IrSiTe (P2₁/c)
functional: HSE06 hybrid DFT
calculated smallest direct gap: 1.811 eV

Pt5CdP (P4/mmm)
functional: HSE06 hybrid DFT
calculated band gap: 0.00 eV

ordered Cs₁.₅Li₁.₅Sb (R-3m)
functional: SCAN+rVV10
calculated band gap: 1.55 eV

Ti2TaBi (P4/mmm)
functional: DFT (PBEsol)
remark: without LO-TO splitting
highest zone-center phonon: 241 cm-1